Simulation summary

The initial uptake of HfCl4 after the inhibitor butylphosphonic acid (100 Pa; a full layer wherever it stays) on pristine Mo(110) compared to a-SiO2 with a surface OH density of 4.1 per nm² (precursor partial pressure 10 Pa) was studied in transition-state theory on rev-vdW-DF2//r2SCAN+rVV10 (no better than guessing on published processes) (remark: this method missed its lab check on sticking probabilities; first steps on ideal surfaces, not a film's selectivity; one patch of a glass that a learned potential made; the slab has a lower form; this approach missed its lab check on selectivity; uptake on Mo(110) is rough; uptake on SiO2 may be too high), where its base-10 logarithm of the uptake rate on Mo(110) relative to SiO2 at 150 °C equals -18.9 and its base-10 logarithm of the uptake rate on Mo(110) relative to SiO2 at 250 °C equals -16.2.